Calculated properties

In2AlP3 (I-4m2, No. 119); r2SCAN+rVV10; calculated density: 4.09 g/cm3; energy relative to competing phases: 14 meV per atom; cohesive energy: 3.74 eV per atom
CBTS (P3121, No. 152), temperature: 900, bands: hse06, carriers: holes, doping: 19; strained cells' levels (r2SCAN, without spin-orbit coupling); deformation potential E_def of the valence band: 0.8 eV
Mg2MnSnO6 (R3, No. 146); r2SCAN, with HSE06's ε∞; highest zone-centre phonon wavenumber with the longitudinal-optical (LO) correction: 724 1/cm; birefringence Δn at zero frequency: 0.101
hexagonal ditungsten trinitride; r2SCAN; hyperbolic bandwidth: 0.00 eV; chroma C*: 8; lightness index L*: 64.3; CIELAB red–green component: 4; b* component in CIE L*a*b* color space: -7; minimum principal-axis plasma energy ħω_p,min: 1.45 eV
epsilon-cobalt monosilicide; r2SCAN; rms electron velocity at the Fermi level: 1.49 10⁵ m/s; intraband plasma frequency for a-axis polarisation: 0.88 eV; plasma frequency for light polarized along b: 0.88 eV; c-axis plasma energy ħω_p: 0.88 eV
PdVO4 (I41md, No. 109); HSE06; theoretical lowest direct bandgap: 1.77 eV
AsCl2F (Pnma, No. 62); r2SCAN; shear modulus of elasticity: 3 GPa; E-modulus: 8 GPa
Sr2Al2O5 (Pbca, No. 61); r2SCAN; compression modulus: 92 GPa
Mn3AsH (P4/mmm); r2SCAN; mean atomic volume: 11.7 Å³/atom
ZnAlAsSe (Pmn21); HSE06; net spin moment: 0.00 μB/atom
I-copper(I) tetrathiomolybdate (I-42m, No. 121); r2SCAN+rVV10; mean atomic volume: 20.8 Å³/atom
lithium niobite (P63/mmc, No. 194); HSE06; theoretical energy band gap: 2.41 eV
CaSnI4 (C2/m), gap: HSE06, wavelength: 248, thickness: 500; r2SCAN with independent particles and HSE06's gap, where absorption reaches 1 per μm (remark: by direct transitions alone, 0.19 eV above the indirect gap); optical absorption edge taken at α = 1 μm⁻¹: 3.18 eV
Ti3Si2 (P4/mbm, No. 127), start: r²SCAN; G0W0@r2SCAN; G0W0 electron lifetime at 2 eV: 5.6 fs; G0W0 electron inelastic mean free path at 2 eV: 1.3 nm; inelastic lifetime τ of 2 eV holes in the G0W0 approximation: 4.6 fs; inelastic scattering length of holes at 2 eV in the G0W0 approximation: 1.5 nm; G0W0 electron inelastic mean free path at 5 eV: 0.4 nm
Cd3BeSe4 (I-42m, No. 121), temperature: 300; HSE06; lattice part of the thermal conductivity parallel to c at 300 K (Boltzmann transport theory, HSE06 hybrid DFT): 5.29 W/(m·K); HSE06 isotope effect P = κ_pure/κ_nat − 1 on the lattice thermal conductivity at 300 K: 2.68 %
iron diboride (Pnma, No. 62), temperature: 300; HSE06; maximum directional lattice thermal conductivity κ_lat at T = 300 K (BTE with HSE06 force constants): 57.29 W/(m·K); directionally averaged lattice thermal conductivity κ_L of the isotopically pure crystal at 300 K from the HSE06 phonon BTE: 57.90 W/(m·K); four-phonon scattering fraction for heat-carrying phonons at 300 K (BTE, HSE06): 1.8 %; thermal-conductivity-weighted median phonon mean free path at 300 K from HSE06 BTE calculations: 78.6 nm; κ_L along a at 300 K (HSE06, BTE): 55.05 W/(m·K); HSE06 phonon thermal conductivity in the b direction at 300 K from Boltzmann transport theory: 57.29 W/(m·K)
KBiO2 (C2/c, No. 15); Boltzmann equation in r2SCAN; wave-like tunneling fraction of the lattice thermal conductivity at 300 K from the Boltzmann transport equation with r2SCAN: 7.74 %; ratio of κ_L in the most conductive direction to that in the least conductive at 300 K (Boltzmann transport, r²SCAN): 3.12; κ_lat along the lowest-conductivity axis (T = 300 K, BTE, r²SCAN): 1.24 W/(m·K); mean ratio of phonon line width to phonon frequency at 300 K (DFT-BTE, r2SCAN): 4.17 %; r2SCAN BTE lattice thermal conductivity at 300 K, averaged over x, y and z: 2.36 W/(m·K); isotropically averaged lattice contribution to the thermal conductivity for a crystallite size of 20 nm at 300 K (DFT, r2SCAN): 1.18 W/(m·K)
Na3TeF (Pm-3m, No. 221); r2SCAN+rVV10; shear modulus of elasticity: 25 GPa; E-modulus: 60 GPa
Sc2TaC2 (P3m1, No. 156); r2SCAN; mean atomic volume: 14.6 Å³/atom
LuHgPb (Cmmm, No. 65); r2SCAN; mean atomic volume: 25.2 Å³/atom
Na2Zn2Si2O7 (Ama2); r2SCANh; high-frequency relative permittivity: 2.63; lowest optical phonon frequency ω_opt(Γ): 66 1/cm; highest zone-centre phonon wavenumber with the longitudinal-optical (LO) correction: 1061 1/cm
LaCu2Ga2 (I4/mmm), pair: Cu Ga; a learned potential; minimum MLIP antisite pair formation energy (cells relaxed with the MLIP, not with DFT): 0.38 eV; machine-learned potential energy difference, lowest competing ordering minus the given structure, in cells relaxed by that potential and not by DFT (smallest cells, or any size if clearly below that structure): -7 meV per atom
Ca2Ni3Si5 (021) (Ibam, No. 72), no spin; r2SCAN; surface formation energy: 1.32 J/m2
La2Cu2Sn (P4/mbm); r2SCAN; theoretical energy band gap: 0.00 eV